ordered Sn$_{1.5}$Si$_{0.5}$O$_6$P (P1); DFT-HSE06; calculated direct band gap: 5.02 eV; calculated band gap including spin-orbit coupling: 4.84 eV
SnTa$_2$ZrC$_2$ (R$\bar{3}$m); DFT-r2SCAN; ρ$_{calc}$: 10.78 g cm⁻³; decomposition energy (negative if stable): 56 meV per atom; cohesive energy E$_c$: 7.34 eV per atom; density of states at the Fermi level: 0.44 per eV per atom
NbTiN$_2$ (R$\bar{3}$m); DFT-PBEsol; formation energy: -1.55 eV per atom
GeSiSe3 (C2/m); r²SCAN+D4; ρ$_{calc}$: 4.40 g cm⁻³; decomposition energy (negative if stable): 59 meV per atom
PtNi$_3$Mg$_2$ (P6$_3$/mmc); DFT-r2SCAN; formation energy: -0.36 eV per atom
NaSc6SiBr12 (R-3); DFT-r2SCAN; magnetic moment: 0.00 μ_B/atom
La$_{32}$NTe$_{23}$ (I$\bar{4}$); r²SCAN+rVV10; magnetic moment: 0.00 μ_B/atom
HfCdY$_2$Rb$_4$O$_8$ (C2/m); DFT-HSE06; calculated bandgap: 4.44 eV